Within BLYP, Mn4PtPd2Ni3 [#99] is found to have a magnetic moment of 1.7 μB per atom.